r²SCAN predicts that Ta₂O₅ (space group Cmmm) ([001], [100] shear strain component = +3%) has an E(ε) − E(0) of 2.618 meV/atom and a shear stress σ_s of 2.029 GPa. MACE-MPA-0+D3(BJ) (machine-learned potential) predicts that ordered Sr₀.₇₅Ca₀.₂₅O (space group Cmmm) has a compression modulus of 93 GPa. PET-OMat-S (machine-learned potential) predicts that ordered Zn₀.₅Mg₀.₅Se₀.₂₅Te₀.₇₅ (space group R3m) has a stiffness matrix element C44 of 13.39 GPa, a Poisson's ratio ν_H in the Hill approximation of 0.315, a polycrystalline longitudinal elastic wave velocity v_l of 3.765 km s⁻¹, a v_t (polycrystal) of 1.956 km s⁻¹ and a θ_D^el of 209.4 K. r²SCAN predicts that PdPtAgAl (space group I4/mmm) (remark: without LO-TO splitting) has a highest phonon wavenumber at q = 0 (without LO–TO splitting) of 348 cm^-1. WC predicts that Li₂ZnSiS₄ (space group I-42m) has a directional harmonic mean hole mass ⟨1/m_h*⟩⁻¹ of 1.151 m₀. PBEsol predicts that Mo₂N (space group R-3m) has a lowest zone-centre optic mode frequency (negative when imaginary) of 140.4 cm^-1, a basal-plane resistivity due to electron-phonon scattering at 300 K of 25.54 μΩ·cm, a c-axis resistivity due to electron-phonon scattering at 300 K of 39.54 μΩ·cm, an electron-phonon coupling strength λ of 0.639 and a mean free path of electrons at 300 K of 3.629 nm. HISS predicts that TiV₂Ru (space group F-43m) (at p = 6 GPa) has a DOS within ~0.2 eV of E_F of 0.930 states/eV per atom and a mean Fermi velocity ⟨v_F⟩ of 4.464 10⁵ m/s. PBEsol predicts that ordered K₀.₅Rb₁.₅PdH₂ (space group Amm2) (uniaxial strain ∥ [010]: -2.4%, transverse dimensions constant) has a lowest zone-centre optic mode frequency (negative when imaginary) of 35.48 cm^-1. r²SCAN predicts that FrInO₂ (space group I-42d) (-2% strain applied along the [100] axis) has a V/N of 21.9 Å^3/atom. SevenNet-0 (machine-learned potential) gives Sr₂O₅I (space group C2) a lowest zone-centre optic mode frequency (negative when imaginary) of 102.8 cm^-1. AM05 gives K2GeClBr3 (space group Immm) an electron effective mass of 0.17 m₀. PBEsol gives ordered Hg₀.₄Zn₀.₆Se₀.₈Te₀.₂ (space group R3m) (remark: without LO-TO splitting) a highest phonon wavenumber at q = 0 (without LO–TO splitting) of 225 cm^-1. PBEsol predicts that TiPd₂Zn₃ (space group P4mm) has a compression modulus of 142 GPa. PBEsol gives ZrSn₃S₈ (space group R-3m) (remark: without LO-TO splitting) a highest phonon wavenumber at q = 0 (without LO–TO splitting) of 323 cm^-1. MACE-MPA-0 (machine-learned potential) gives MgRhCuGa (space group Pmmm) a V/N of 14.3 Å^3/atom. PBEsol gives CsErS₂ (space group R-3m) ((0001) biaxial strain, ε = +2.4%) a V/N of 28.6 Å^3/atom.